Simulation summary

amorphous SiO2 with 4.1 OH/nm², tetrakis(dimethylamido)hafnium adsorbed on a full inhibitor layer of 1,2,4-triazole (bound by triazole + OH* → C2H2N3* + H2O; 3.4 per nm²), 1.45 nm² surface unit cell, gas-phase pressure of 10 Pa by transition-state theory on rev-vdW-DF2//r2SCAN+rVV10 (remark: not checked against measurements; one patch of a glass that a learned potential made; the slab has a lower form; with estimated vibrations) → log10 of the equilibrium fractional coverage by the intact molecule at 250 °C, ignoring reactions -10.1